DFT results

formula	symmetry	theory	result
ordered Sr0.5Ca0.5CuO2	P4/mmm	r2SCAN+rVV10	bulk modulus 136 GPa
NaGaH8	C2221	DFT (r2SCAN)	net moment 0.00 μB/atom